| Crystal | Space group | System | Method | Remark | Initial-state Si 2p binding-energy shift from the perfect crystal (one atom 3.2 Å from the defect's centre) [eV] | Initial-state C 1s binding-energy shift from the perfect crystal (mean over 2 atoms 3.2 Å from the defect's centre) [eV] | Initial-state C 1s binding-energy shift from the perfect crystal (one atom 3.3 Å from the defect's centre) [eV] | Initial-state Si 2p binding-energy shift from the perfect crystal (one atom 3.5 Å from the defect's centre) [eV] | Initial-state Si 2p binding-energy shift from the perfect crystal (one atom 3.6 Å from the defect's centre, the lower in value of 2 sorts there) [eV] | Initial-state Si 2p binding-energy shift from the perfect crystal (one atom 3.6 Å from the defect's centre, the higher in value of 2 sorts there) [eV] |
|---|---|---|---|---|---|---|---|---|---|---|
| 4H-silicon carbide | P63mc, No. 186 | F-C pair (F(C)–C(Si)), 4H phase, q = -3, Si lattice site with 4 Si–C distances of 1.89–1.90 Å | r2SCAN | such values missed their lab check | -1.56 | -0.93 | -0.92 | -1.57 | -1.64 | -1.57 |